At the HSE06 + spin-orbit coupling level, holes in the valence band of monoclinic OsPS [P2_1/c] shows a thermopower at 600 K for a doping level of 1e+18 cm⁻³ of 757 μV K⁻¹, a thermopower at 600 K for a doping level of 1e+19 cm⁻³ of 559 μV K⁻¹, a thermopower at 600 K for a doping level of 1e+20 cm⁻³ of 363 μV K⁻¹ and a thermopower at 600 K for a doping level of 1e+21 cm⁻³ of 174 μV K⁻¹.
At the r²SCAN level, monoclinic LaCu2O4 [C2/c] (at 600 K) shows a median mean free path (MFP) of heat-conducting phonons of 31 nm, a median heat-carrier speed of 2.9 km/s and a thermal-conductivity-weighted median phonon lifetime of 9.3 ps.